DFT-PBEsol predicts that Na₂NiO₂ [R3̄m] has a density of states N(E) averaged over approximately EF ± 0.2 eV of 0.435 states/eV per atom, a spin polarization P close to the Fermi level of 75.69 % and a highest spin moment of any atom of 1.011 Bohr magnetons.
TM predicts that rock-salt indium(II) telluride (under biaxial strain of -1.2% in the (111) plane) has a density of states N(E) averaged over approximately EF ± 0.2 eV of 0.463 states/eV per atom, an average Fermi velocity of 9.832 10⁵ m/s, a strain energy of 1.456 meV atom⁻¹ and an average in-plane normal stress (+ tensile, − compressive) of -0.679 GPa.
DFT (LDA) gives Ti5Te [Cmmm] (at 16 GPa) a density of states N(E) averaged over approximately EF ± 0.2 eV of 1.305 states/eV per atom.
LAK gives L12 Pt3Sn [Pm-3m] a density of states N(E) averaged over approximately EF ± 0.2 eV of 0.289 states/eV per atom and an average Fermi velocity of 3.031 10⁵ m/s.
r²SCAN+SOC gives ZrTaRu [I4mm] a density of states N(E) averaged over approximately EF ± 0.2 eV of 0.374 states/eV per atom and an average Fermi velocity of 5.832 10⁵ m/s.
rVV10 gives Ti₂Ag [I4/mmm] a density of states N(E) averaged over approximately EF ± 0.2 eV of 0.787 states/eV per atom and an average Fermi velocity of 3.096 10⁵ m/s.
DFT (LDA) gives Ta₄CuPtAl₄ [Amm2] a density of states N(E) averaged over approximately EF ± 0.2 eV of 0.537 states/eV per atom.
DFT (LDA) predicts that TiVZn4 [F-43m] (remark: not the ground state) has a density of states N(E) averaged over approximately EF ± 0.2 eV of 1.075 states/eV per atom and a spin polarization P close to the Fermi level of -43.73 %.